DFT results

RhCo(11-20) slab (space group No. 187), slab thickness = 5.2 Å by GGA-PBEsol (remark: doubtful) => average DOS within approximately ±0.2 eV of the Fermi level 1.487 states/eV per atom
HfO2 (space group No. 137) by GGA-PBEsol => lattice parameter along the a axis 3.552 Å, length of lattice vector c 5.130 Å
AlCl3, Ge substituting for Al in a sheet, 25% Ge by BLYP => ionization potential 6.58 eV
NaCl-type RbBr(110) slab, slab thickness = 9.9 Å by GGA-PBE => CBM depth below vacuum 1.76 eV